| Crystal | Symmetry | System | measured | Method | Remark | Formation enthalpy [eV/atom] |
|---|---|---|---|---|---|---|
| Ti<sub>3</sub>Ir<sub>3</sub>Ge<sub>2</sub>Si | P3, #143 | - | - | DFT-PBE | - | -0.78 |
| Sn2Si3Ge5 | R3m | - | - | DFT-PBE | - | 0.08 |
| GdNi<sub>4</sub>C | P6/mmm, #191 | - | - | PBE+U | - | -0.23 |
| CdAuAlO<sub>4</sub> | R3m, #160 | - | - | DFT-PBEsol | - | -1.25 |
| PbGeAs<sub>2</sub> | R3m, #160 | - | - | PBE+D3(BJ) | - | 0.16 |
| VReS4 | #187 | - | - | rev-vdW-DF2 | - | -0.74 |
| BeMnSeS | Pmm2, #25 | - | - | SevenNet-l3i5 (machine-learned potential) | not the ground state | -0.67 |
| In<sub>4</sub>GaNSb<sub>4</sub> | Cm, #8 | - | - | DFT-r2SCAN | - | -0.09 |
| Cu<sub>2</sub>InAlO<sub>4</sub> | P2/m, #10 | - | - | DFT-r2SCAN | - | -1.78 |
| brookite (titania) | - | - | formation enthalpy -941.8 kJ/mol (brookite, 298 K) | DFT (LDA) | - | -3.40 |
| Zn<sub>2</sub>PI | R-3m, #166 | - | - | MACE-MPA-0 (machine-learned potential) | - | -0.17 |
| AlB<sub>7</sub>N<sub>8</sub> | Imm2, #44 | - | - | PET-OMAD-S (machine-learned potential) | doubtful: it includes the strain energy of another functional's geometry | -1.05 |
| Ca2SnTiO6 | Amm2 | - | - | SevenNet-l3i5 (machine-learned potential) | - | -2.59 |
| Cu<sub>4</sub>Co<sub>3</sub>Ni | P4/mmm, #123 | - | - | MACE-MPA-0 (machine-learned potential) | - | 0.15 |
| CdGa<sub>2</sub>SnO<sub>6</sub> | P-3m1, #164 | - | - | rev-vdW-DF2 | - | -1.67 |
| ordered VSe<sub>0.5</sub>S<sub>0.5</sub> | C2/m, #12 | - | - | PET-MAD-S 1.6 (machine-learned potential) | - | -0.84 |
| PdCo<sub>3</sub> | Cmmm, #65 | - | - | MACE-MPA-0 (machine-learned potential) | - | 0.10 |
| BaCoSi | P2<sub>1</sub>/c, #14 | - | - | DFT-PBE | - | -0.14 |
| MnFePtNi | Pmmm, #47 | - | - | DFT (LDA) | - | -0.09 |
| Ir<sub>3</sub>Ni<sub>2</sub>Si<sub>10</sub> | I4/mmm, #139 | - | - | DFT-PBE | - | -0.46 |
| CsIn4Se3 | P4/mmm | - | - | RPBE | doubtful: it includes the strain energy of another functional's geometry | -0.32 |
| AlTaO4 | P-4m2 | - | - | DFT-PBE | doubtful: it includes the strain energy of another functional's geometry | -2.75 |
| VPd3 | Fmmm | - | - | MACE-MPA-0 (machine-learned potential) | - | -0.25 |
| ordered Ta<sub>0.75</sub>Nb<sub>0.25</sub>Si | Pmmm, #47 | - | - | DFT-PBEsol | - | -0.11 |
| Si<sub>2</sub>GeO<sub>6</sub> | C222, #21 | - | - | DFT-PBEsol | - | -2.44 |
| CuSbF4 | R-3m | - | - | TPSS | - | -1.65 |
| Co2Ni2SiGe | Pm | - | - | SCAN | doubtful: it includes the strain energy of another functional's geometry | -0.32 |
| Cr<sub>2</sub>AlO<sub>4</sub> | I4<sub>1</sub>/amd, #141 | - | - | DFT-PBE | - | -2.08 |
| ordered IrGe<sub>0.5</sub>Si<sub>0.5</sub> | Pmn2<sub>1</sub>, #31 | - | - | revPBE | doubtful: it includes the strain energy of another functional's geometry | -0.44 |
| BaAuAs | P6<sub>3</sub>/mmc, #194 | - | - | PET-OMAD-S (machine-learned potential) | - | -0.91 |
| ordered Hf<sub>0.5</sub>Zr<sub>0.5</sub>Zn<sub>3</sub> | I4mm, #107 | - | - | RPBE | doubtful: it includes the strain energy of another functional's geometry | -0.23 |
| table salt | P6<sub>3</sub>/mmc, #194 | initialized in the wurtzite phase | NaCl (halite, Fm-3m): formation enthalpy -411.15 kJ/mol (298 K) | DFT-PBE | - | -1.80 |